DFT results

| Compound | Symmetry | Functional | Result |
|---|---|---|---|
| La2AgAu3Zn4 | P-4m2, #115 | r2SCAN | perceptual lightness L* 84; a* coordinate in CIELAB color space -1; b* coordinate in CIELAB colour space 11; CIE 1976 a,b chroma 11 |
| Cs2Zn(CO3)2 | R-3m, #166 | r2SCAN+rVV10 | VB1–VB2 splitting 0.23 eV |
| Ba2MgAu3Ga4 | P-4m2, #115 | r2SCAN | reflectance at 450 nm 50 %; reflectance at 550 nm 55 %; reflectance at 633 nm 61 %; reflectance at 650 nm 61 % |
| La5In2 | C2/c, #15 | r2SCAN | ⟨q_Bader⟩(La) 0.64 e; ⟨q_Bader⟩(In) -1.60 e |
| Y2Pt3ZnSi4 | P-4m2, #115 | r2SCAN | interband part of Im ε(ω) at a photon energy of 3 eV 13; interband part of Im ε(ω) at a photon energy of 5 eV 8.2 |
| MgTiO3 | I4/mcm, #140 | r2SCAN | Ti–O nearest-neighbor distance 1.87 Å; Mg–O nearest-neighbor distance 2.25 Å |
| Tc2O2F3 | C2/c | r2SCAN | Tc–O nearest-neighbor distance 1.94 Å; Tc–F nearest-neighbor distance 2.03 Å |
| Ca3Mg | Pm-3m, #221 | r2SCAN | formation energy per atom -0.01 eV/atom |